First-principles data

H2S adsorption on fluorinated β-Ga2O3(010) (2.9 F_t and 8.7 F_br per nm²), coverage 0.73 per nm², intact by HSE06-D3//r²SCAN+rVV10 (remark: not checked against measurements; the surface is metastable, as it has a lower form) → adsorption energy (negative if bound) -1.25 eV